First-principles data

compound & case & functional & remark & result \\
\hline
antiparallel bilayer of PtSe2 on GaSe sliding from AbbA BaC to AbbA CbA stacking & anion positions in capital letters, lowest plane first, strained to remove the lattice mismatch & LDA & not checked against measurements; the LDA lacks long-range dispersion & interlayer binding energy (in AbbA CbA stacking) 11.50 meV/Å² \\
a parallel bilayer of HfSe2 sliding from AbC AbC to AbC BcA stacking & sites lettered from the bottom, anions in capitals & rev-vdW-DF2 & not checked against measurements; sensitive to the choice of valence shells & interlayer binding energy (in AbC AbC stacking) 20.05 meV/Å²; sliding barrier (out of AbC AbC stacking) 35.61 meV per unit cell; sliding barrier per area (out of AbC AbC stacking) 2.949 meV/Å²; sliding barrier (out of AbC BcA stacking) 2.78 meV per unit cell; peak interlayer shear stress (out of AbC AbC stacking) 531 MPa \\
5-layer stack of BN in Ab Bc Ca Ab Ba stacking & anion positions in capital letters, lowest atomic plane first & r2SCAN+rVV10 & not checked against measurements & layer-layer binding energy per vdW interface 21.46 meV/Å^2; electrostatic potential difference (vacuum above minus vacuum below) 368.5 mV; perpendicular 2D polarization P_⊥ (positive from bottom to top) 3.263 pC/m \\
monolayer SnSe2 on a polar monolayer of α-In2Se3-type Ga2Se3 & 1×1 on 1×1 cells, the polar layer strained to fit, the polar layer's dipole away from SnSe2, which lies on its sixfold side & r2SCAN+rVV10 & not checked against measurements & interlayer binding energy E_b 16.61 meV/Å^2; interlayer gap Δz between the interfacial atomic planes 3.130 angstrom; areal density of electrons transferred from the polar layer to SnSe₂ 0.44 ×10¹² cm⁻² \\
1L-PtS₂ on polar 1L-Ga₂S₃ (α-In₂Se₃ type) & PtS₂ (1×1) on the four-coordinate face of the polar monolayer (1×1), the latter strained to match and polarized toward the interface & optB86b-vdW & not checked against measurements & interlayer binding energy E_b 20.98 meV/Å^2; interlayer gap Δz between the interfacial atomic planes 2.960 angstrom; change in electrostatic potential from the vacuum below to the vacuum above 1.231 V \\
monolayer H-WTe2 on a polar monolayer of α-In2Se3 & 2×2 on √3×√3 cells, rotated by 30°, the polar layer strained to fit, the polar layer's dipole away from H-WTe2, which lies on its sixfold side & rev-vdW-DF2 & not checked against measurements; rough, as the gap is nearly or fully closed & interlayer binding energy E_b 17.29 meV/Å^2; interlayer gap Δz between the interfacial atomic planes 3.490 angstrom; change in electrostatic potential from the vacuum below to the vacuum above -0.579 V \\
stack of MoS2, MoS2 and WS2 (bottom to top) in AbA BcB CbC stacking & anion positions in capital letters, lowest plane first, strained to remove the lattice mismatch & LDA & not checked against measurements; the LDA lacks long-range dispersion & layer-layer binding energy per vdW interface 12.82 meV/Å^2 \\
monolayer PtSe2 on a polar monolayer of CuInP2Se6 & √3×√3 on 1×1 cells, rotated by 30°, the polar layer strained to fit, the polar layer's dipole towards PtSe2, which lies on its side with the Cu & optB86b-vdW & not checked against measurements & interlayer binding energy E_b 22.97 meV/Å^2; interlayer gap Δz between the interfacial atomic planes 3.010 angstrom; change in electrostatic potential from the vacuum below to the vacuum above 0.057 V \\
an antiparallel bilayer of SnS2 sliding from AbC AcB to AbC BaC stacking & sites lettered from the bottom, anions in capitals & optB86b-vdW & not checked against measurements; sensitive to the choice of valence shells & interlayer binding energy E_b 19.86 meV/Å^2; sliding barrier ΔE 18.84 meV per unit cell; E_barrier/A for interlayer sliding 1.616 meV/Å^2; ideal interlayer shear strength 388 MPa \\
monolayer MoS₂ supported on a monolayer of polar α-phase In₂Se₃ & √7×√7 on 2×2 cells, rotated by 19°, the polar layer strained to fit, the polar layer's dipole away from MoS2, which lies on its sixfold side & optB86b-vdW & not checked against measurements & interlayer binding energy E_b 18.73 meV/Å^2; interlayer gap Δz between the interfacial atomic planes 3.220 angstrom; change in electrostatic potential from the vacuum below to the vacuum above -1.010 V \\
4-layer stack of InSe in AbbA BccB CbbC BaaB stacking & anion positions in capital letters, lowest atomic plane first & r2SCAN+rVV10 & not checked against measurements & layer-layer binding energy per vdW interface 14.86 meV/Å^2; electrostatic potential difference (vacuum above minus vacuum below) -1.6 mV; perpendicular 2D polarization P_⊥ (positive from bottom to top) -0.014 pC/m \\
antiparallel bilayer of GaS sliding from AbbA BaaB to AbbA CbbC stacking & anion positions in capital letters, lowest atomic plane first & LDA & not checked against measurements; the LDA lacks long-range dispersion & interlayer binding energy (in AbbA BaaB stacking) 8.48 meV/Å² \\
5-layer stack of WS2 in AbA BcB AbA BcB CbC stacking & anion positions in capital letters, lowest atomic plane first & r2SCAN+rVV10 & not checked against measurements & layer-layer binding energy per vdW interface 22.42 meV/Å^2; electrostatic potential difference (vacuum above minus vacuum below) -54.1 mV; perpendicular 2D polarization P_⊥ (positive from bottom to top) -0.479 pC/m \\
5-layer stack of MoS2 in AbA BcB CbC BcB CaC stacking & anion positions in capital letters, lowest atomic plane first & r2SCAN+rVV10 & not checked against measurements & layer-layer binding energy per vdW interface 22.24 meV/Å^2; electrostatic potential difference (vacuum above minus vacuum below) -111.5 mV; perpendicular 2D polarization P_⊥ (positive from bottom to top) -0.987 pC/m \\
3-layer MoSe₂ with AbA BaB AbA stacking & anion positions in capital letters, lowest atomic plane first & LDA & not checked against measurements; the LDA lacks long-range dispersion & layer-layer binding energy per vdW interface 13.65 meV/Å^2 \\
1L-BN on polar 1L-In₂Te₃ (α-In₂Se₃ type) & √3×√3 on 1×1 cells, rotated by 30°, the polar layer strained to fit, the polar layer's dipole away from BN, which lies on its sixfold side & optB86b-vdW & not checked against measurements & interlayer binding energy E_b 17.04 meV/Å^2; interlayer gap Δz between the interfacial atomic planes 3.550 angstrom; change in electrostatic potential from the vacuum below to the vacuum above -0.605 V \\